DFT results

formula & space group & case & functional & ΔE$_{f}$ [eV] \\
\hline
Pt$_{2}$AuCu$_{5}$ & I4/mmm & $\mathrm{V_{Pt}}^{×}$, 32-atom supercell, referenced to the pure elements & PET-OMat-S (machine-learned potential) & 1.50 \\